First-principles data

Zn2SnO4 (P4122) with Si on 6.25% of the Zn sites (1.5×10²¹ cm⁻³) (periodic array of neutral dopants, site beside 4 O, at the undoped r2SCAN lattice, site symmetry 2, no spin-orbit coupling) was studied in LAK on r2SCAN geometries (remark: the same calculation in HSE06 missed its lab check; another form is close in energy, and other methods may prefer it), where its calculated Δ(E_C − E_V) of the pristine host with the same density n of jellium-compensated electrons equals -0.019 eV, its shift of the absorption edge to higher energy in the dopant-free host with the same number of extra electrons in jellium equals 1.898 eV, its conductivity effective mass of the undoped host with an equal electron concentration in jellium equals 0.570 mₑ and its unscreened plasma frequency of the undoped host with the same number of electrons in a jellium background equals 2.73 eV.
Within PW6B95-D3(BJ)//ωB97X-D3(BJ), the reactant complex of the gas-phase protolysis ZrCl4 + (CH3)3CNH2 → Zr((CH3)3CNH)Cl3 + HCl (singlet) (remark: not checked against measurements) is found to have an enthalpy change from the free reactants at 298 K of -93.4 kJ/mol.
gaseous PEt (name: ethylphosphorus) was studied in binary-encounter-Bethe (BEB) theory on G0W0 levels//ωB97X-D3(BJ) (remark: not checked against measurements), where its total electron-impact ionization cross section Q_ion(10 eV) equals 0.218 Å², its total electron-impact ionization cross section Q_ion(12 eV) equals 0.826 Å², its total electron-impact ionization cross section Q_ion(15 eV) equals 2.02 Å², its total electron-impact ionization cross section Q_ion(20 eV) equals 4.36 Å², its total electron-impact ionization cross section Q_ion(30 eV) equals 7.55 Å² and its total electron-impact ionization cross section Q_ion(50 eV) equals 9.76 Å².
Within transition-state theory on PBEsol with r2SCAN+rVV10's prefactor, the Rh monomer at an A step (square microfacet) on Ag(111) (remark: the same calculation in r2SCAN+rVV10 missed its lab check on barriers; the adatom is metastable, as it's lower once it enters or rearranges the surface) is found to have a step-down hop rate per path at 25 °C of 6e-05 s⁻¹, a step-down hop rate per path at 100 °C of 0.13 s⁻¹, a step-down hop rate per path at 250 °C of 760 s⁻¹ and a step-down hop rate per path at 400 °C of 95000 s⁻¹.
Within LAK on r2SCAN geometries, InSb (F-43m) with Sn on 6.25% of the In sites (9.0×10²⁰ cm⁻³) (periodic array of neutral dopants, at the undoped r2SCAN+rVV10 lattice, no spin-orbit coupling) (remark: the same calculation in HSE06 missed its lab check; the sampled k-points may miss some valleys) is found to have a Fermi energy measured from the top of the valence band of 1.170 eV and an increase in the optical absorption threshold energy of 0.894 eV.
An O atom (bonded to 3 Ga; 2.48 Å from the defect) at interstitial H (charge -1; as H on metal; nearest metals Ga at 1.5 Å, Ga at 2.5 Å, Ga at 2.8 Å, Ga at 3.0 Å and Ga at 3.2 Å) in Ga2O3 with an amorphous structure was studied in LAK on r2SCAN geometries (remark: such values missed their lab check; a learned potential made the glass; usually not the lowest form at this charge; includes a lasting rearrangement of the glass), where its nuclear quadrupole coupling constant C_Q of ¹⁷O equals 5.59 MHz.
Within r2SCAN, As on an interstitial site at the Frank sessile partial dislocation of interstitial type in Si in Fd-3m (Burgers vector 1/3⟨111⟩, line along ⟨110⟩, fault plane (111), core structure: 5/7 ring, with every atom fourfold, one defect per 15.4 Å of line) is found to have a nearest-neighbor distance of As in bulk, q = 0 of 2.26 Å, a Löwdin partial charge of As in the bulk for the 0 charge state of -0.04 e, a Hirshfeld moment on the As atom in the bulk crystal (q = 0) of 0.35 μ_B and a defect-induced volume change upon relaxation in the bulk, charge 0 of 19.9 Å^3.
Within r2SCAN, Ge on Si's site at the C core of the Lomer edge dislocation in SiC in F-43m (Burgers vector 1/2⟨110⟩, line along ⟨110⟩, glide plane (001), core structure: 5/7 ring, one defect per 12.3 Å of line) (remark: this method missed its lab check in Si; the crystal between the cell's cores is strongly sheared) is found to have a defect–dislocation binding energy for q = 0, positive for attraction of 0.60 eV.
the decomposition of adsorbed CO2 to adsorbed CO and adsorbed O on silicon-terminated tetragonal WSi2(112) with 12.9 preadsorbed oxygen atoms per square nanometer (1.24 nm² of surface per periodic cell) was studied in optB88-vdW//rev-vdW-DF2 (remark: not checked against measurements; the surface itself rearranges; the layer rearranges into a higher form than its reference, and a lower one may exist; may include a further rebuilding of the surface), where its reaction energy for separately adsorbed reactants and products equals -0.58 eV.
Within detailed balance with unit sticking on rev-vdW-DF2, Ru(tmm)(CO)3 adsorbed on Al/Ru-terminated RuAl(110) (tmm: trimethylenemethane) (remark: this method missed its lab check on binding energies; a pose with a barely broken bond is lower; some starts fell apart, so it may be short-lived) is found to have a log₁₀ of the desorption rate coefficient in s⁻¹ at 200 °C of -13.8, a log₁₀ of the desorption rate coefficient in s⁻¹ at 300 °C of -8.1 and a log₁₀ of the desorption rate coefficient in s⁻¹ at 400 °C of -4.1.
Within B3LYP-D4/C-PCM, the aqueous oxidation of the Si-Si bond of SiHF2-SiH3 (a cluster model of silicon) by H2O2 with HF (3 further explicit waters, etchant at 1 mol/L, its parts already together, multistep oxidation) (remark: this method missed its lab check) is found to have a Gibbs free energy increase at 25 °C between the two points that define the ωB97M-V barrier of 49.7 kJ/mol.
Antimony diffusion by exchange with a vacancy in ZrN in Fm-3m (Zr sublattice, paired with V_Zr, rich limits at the elemental references or the onset of spontaneous vacancy formation, other compounds not considered) was studied in RPBE on r2SCAN geometries (remark: the same calculation in r2SCAN missed its lab check; diffusion in real samples may be far faster), where its Q with thermal equilibrium vacancies (Zr-rich limit) equals 5.37 eV and its Q with thermal equilibrium vacancies (N-rich limit) equals 3.40 eV.
Within rev-vdW-DF2, the band of the symmetric C-H stretch of CH3 bonded to In (2 modes per cell) at the reacting site after the step Hf-O-H* + InMe3 → Hf-O-InMe2* + CH4 (earlier: HfCl4 binds at O-H and loses Cl as HCl, then H2O replaces the grafted group's Cl with OH, releasing HCl (three times)) on OH-terminated α-cristobalite SiO2(101) with 4.9 single Si-OH groups per nm² (cell covering 1.6 square nanometres) (remark: the product may have lower forms) is found to have a mean bond distance of the stretching bonds of 1.099 Å.
Within r2SCAN, Al on C's site next to Ge on C's site in C in Fd-3m (in its lowest form at each charge) (remark: the pair may not be bound) is found to have a lowest eigenvalue of the elastic dipole tensor in charge state 0 (positive for lattice expansion) of 32.7 eV, a middle principal value of the elastic dipole tensor P_ij at q = 0 (positive = expands the crystal) of 66.3 eV and a highest principal component of the elastic dipole tensor, P_max (charge state 0, positive for expansion of the host) of 66.3 eV.
HCOOH(ads) → COOH(ads) + H(ads) on Me-amd-precovered (2.5 nm⁻²) Rh(111) (1.57 nm² cell, Me-amd: N,N'-dimethylacetamidinate) was studied in harmonic transition-state theory on r2SCAN+rVV10//rev-vdW-DF2 (remark: the same calculation in rev-vdW-DF2 missed its lab check on clean surfaces' barriers; the barrier may be too high, as the path starts above the reactants' lowest state; any barrier to entering the layer is left out; the slab's lower magnetic state isn't used), where its log10 of the reactive sticking probability at 300 °C, assuming no blocking by the layer equals 0.0.
Within PBEsol ΔSCF on r2SCAN geometries, a sulfur vacancy defect in cubic ZnS (charge 0, atom: Zn with 3 S at 2.26 Å, 2.7 Å from the defect) (remark: such values missed their lab check, which had only other elements) is found to have a Zn 2p core-level shift relative to the perfect crystal of 0.53 eV.
An O atom (bonded to 2 Si at 1.61 to 1.65 Å with an angle of 148°; 1.9 Å from the defect's centre; 0.3 Å into the amorphous SiO2 from the interface) at a regular Si-Si bond with added H and OH (charge 0; 1.0 Å into the Si from the interface) in a stack of N-incorporated SiO2 on Si(001) was studied in HSE06 ΔSCF (remark: atoms' shifts narrowly missed their lab check; one small model of the interface), where its ΔBE(O 1s) vs. the interior mean of defect-free amorphous SiO2 equals -0.62 eV.
the reaction Hf(CpH)* → Hf* + CpH* on Hf/N-terminated HfN(100) was studied in harmonic transition-state theory on RPBE//rev-vdW-DF2 (remark: DFT didn't follow the whole path), where its log10 of the forward rate constant in s⁻¹ at 200 °C equals -16.1, its log10 of the forward rate constant in s⁻¹ at 300 °C equals -11.2, its log10 of the forward rate constant in s⁻¹ at 400 °C equals -7.8 and its log₁₀(k_−1/s⁻¹), reverse step, per site with θ = 1 for each reacting adsorbate, T = 300 °C equals 0.8.
Within r2SCAN, interstitial H in amorphous In-Sn-Zn oxide (In:Sn:Zn = 3:1:2) (mean over sites, Fermi level at the conduction band minimum, against ½H2) (remark: a learned potential made the glass; not checked against measurements; some of its traps are shallow in r2SCAN, and may ionise in a larger cell) is found to have a formation energy in charge state -1 of 0.96 eV.
Within HISS + transition-state theory with r2SCAN prefactors, fluorine substituting for oxygen in amorphous indium gallium oxide with In:Ga = 3:1 (site mean) (remark: a learned potential made the glass; not checked against measurements; a lower hop is often missed; one hop doesn't show how mobile it is) is found to have a log10(rate/s⁻¹) of the lowest-barrier F hop to a new site, q = +1, T = 100 °C of -10.9, a log10(rate/s⁻¹) of the lowest-barrier F hop to a new site, q = +1, T = 250 °C of -4.0 and a log10(rate/s⁻¹) of the lowest-barrier F hop to a new site, q = +1, T = 400 °C of -0.2.
Within RPBE//rev-vdW-DF2, N2H4* on CH2CHCH2-precovered Mo(321), 2.7 CH2CHCH2 nm⁻² (1.11 nm² of surface per periodic cell) (remark: the same calculation in rev-vdW-DF2 missed its lab check on clean surfaces; the layer rearranges into a higher form than its reference, and a lower one may exist) is found to have an adsorption energy ΔE_ads (exothermic negative) of -0.22 eV and a change in adsorbate binding energy from the clean surface (positive = weakened, negative = strengthened) of 0.92 eV.
Within DD-PBE0 on HSE06 geometries, a cadmium dopant on an indium site in bixbyite In2O3 (charge 0, spin 1/2, on the In site with 6 O at a mean 2.19 Å, about C2 symmetry, nucleus: In with 6 O at 2.14 to 2.23 Å, 4.33 Å from the atom with the most spin, mean of 2 alike) (remark: the sign means little, as η is near 1) is found to have an indium-115 quadrupole coupling constant eQV_zz/h of 124 MHz.
Within PBE0-D3(BJ)//ωB97X-D3(BJ), the gas-phase dissociative ionization e⁻ + Co(vtms)(CO)(NO) → Co(vtms)(NO) + CO⁺ + 2 e⁻ (vtms: vinyltrimethylsilane) (remark: not checked against measurements) is found to have a 0 K thermochemical threshold energy of 15.40 eV.
A gadolinium dopant on a hafnium site in hafnon (HfSiO4) was studied in HSE06, where its r_min(Gd–O), charge state q = +1 equals 2.16 Å, its Gd off-site displacement, q = +1 equals 0.21 Å, its r_min(Gd–O), charge state q = -1 equals 2.24 Å and its Gd off-site displacement, q = -1 equals 0.00 Å.